Q: What does r2SCAN+rVV10 give for the band of the Si-C stretch of CH2 bonded to C and Si (mixed with the skeletal bend at Si bonded to C, two Cl and O; symmetric Si-O stretch of O bonded to two Si; one mode per cell) at the reacting site after the step O-H* + Si(nPr)Cl3 → O-Si(nPr)Cl2* + HCl on amorphous SiO2 with 4.1 OH per nm² (1.5 nm² cell) (remark: not checked against measurements; one small patch, and a learned potential made the glass; the product may have lower forms)?
A: The absolute IR intensity A per cell (E-field perpendicular to the surface) is 2.8 km/mol.